cubic VCo7 (Fm-3m) by PBEsol+DMFT → largest persistent d-electron local moment in the paramagnet 0.730 Bohr magnetons, maximum equal-time d-shell moment 1.895 Bohr magnetons
D019 TiCo3 (P63/mmc) by PBEsol+DMFT → largest persistent d-electron local moment in the paramagnet 0.299 Bohr magnetons, maximum equal-time d-shell moment 1.619 Bohr magnetons, m*/m_band 1.488
1T-vanadium disulfide by PBEsol+DMFT → largest persistent d-electron local moment in the paramagnet 0.453 Bohr magnetons, maximum equal-time d-shell moment 1.842 Bohr magnetons, m*/m_band 1.439
ZrTiWTe6 (P312) by PBEsol+DMFT → largest persistent d-electron local moment in the paramagnet 0.119 Bohr magnetons, maximum equal-time d-shell moment 1.581 Bohr magnetons, m*/m_band 1.041
hexagonal Mn3Ru3ZnP4 (P-6m2), substitutional B impurity at the P site (B_P) (9-fold site), sublattice concentration 1/12 by PBEsol+DMFT → largest persistent d-electron local moment in the paramagnet 2.634 Bohr magnetons, maximum equal-time d-shell moment 3.038 Bohr magnetons
TaTi3Mn8Al4 (Pm-3m) by PBEsol+DMFT → largest persistent d-electron local moment in the paramagnet 1.269 Bohr magnetons, maximum equal-time d-shell moment 2.275 Bohr magnetons, m*/m_band 2.581
hexagonal CoPt2 (P-62m) by PBEsol+DMFT → largest persistent d-electron local moment in the paramagnet 1.511 Bohr magnetons, maximum equal-time d-shell moment 1.879 Bohr magnetons, m*/m_band 2.458
monoclinic Na3Mn2SbO6 (C2/m), neutral Sb-site vacancy (V_Sb), periodic cell with 48 atoms by PBEsol+DMFT → largest persistent d-electron local moment in the paramagnet 4.848 Bohr magnetons, maximum equal-time d-shell moment 4.863 Bohr magnetons
tetragonal MoCo8 (I4/mmm) by PBEsol+DMFT → largest persistent d-electron local moment in the paramagnet 0.472 Bohr magnetons, maximum equal-time d-shell moment 1.764 Bohr magnetons, m*/m_band 1.808
tetragonal SrCuNiP2 (I-4m2), (1 0 0) surface, film 6.0 angstroms in thickness by PBEsol+DMFT → largest persistent d-electron local moment in the paramagnet 0.110 Bohr magnetons, maximum equal-time d-shell moment 0.976 Bohr magnetons, m*/m_band 1.167
monoclinic NiSnTe4 (P2/m), neutral Sn-site vacancy (V_Sn), periodic cell with 24 atoms by PBEsol+DMFT → largest persistent d-electron local moment in the paramagnet 0.070 Bohr magnetons, maximum equal-time d-shell moment 1.013 Bohr magnetons
La3MoO6 (R-3), neutral O vacancy (next to 1 Mo), 40-atom cell by PBEsol+DMFT (remark: not the ground state) → largest persistent d-electron local moment in the paramagnet 2.792 Bohr magnetons, maximum equal-time d-shell moment 3.007 Bohr magnetons
tetragonal Co2PtNi (I4/mmm), (1 0 0) surface, film 5.4 angstroms in thickness by PBEsol+DMFT → largest persistent d-electron local moment in the paramagnet 1.765 Bohr magnetons, maximum equal-time d-shell moment 1.948 Bohr magnetons
tetragonal CuZrP2 (P4/nmm), substitutional Mn impurity at the Cu site (Mn_Cu), sublattice concentration 1/8 by PBEsol+DMFT → largest persistent d-electron local moment in the paramagnet 2.657 Bohr magnetons, maximum equal-time d-shell moment 2.985 Bohr magnetons
SrNi2F6 (P-31m), (11-20) surface, 7.8 Å film by PBEsol+DMFT → largest persistent d-electron local moment in the paramagnet 1.934 Bohr magnetons, maximum equal-time d-shell moment 1.951 Bohr magnetons
monoclinic AgCrTiS4 (P2), neutral antisite Cr on the Ti sublattice (Cr_Ti) (site 1 of 2), periodic cell with 28 atoms by PBEsol+DMFT → largest persistent d-electron local moment in the paramagnet 3.028 Bohr magnetons, maximum equal-time d-shell moment 3.270 Bohr magnetons